[DFT (LDA)] ScGa₂AlO₆ [R3, rhombohedral], -2.25% biaxial strain in the (0001) plane: conduction-band effective mass = 0.42 m_e